| Formula | Symmetry | Theory | Remark | Calculated smallest valence-to-conduction band gap at the same k-point [eV] |
|---|---|---|---|---|
| In6Te3Se2S | Cm | PBE+D3(BJ) | doubtful: the gap is so narrow that the bands may be crossed or inverted | 0.029 |